{"formula": "Nb2SnO6", "sg": "C2/c", "case": "biaxial ε_∥ = -3%, (001) plane", "xc": "r2SCAN", "total (electronic + ionic) dielectric constant": 75.1}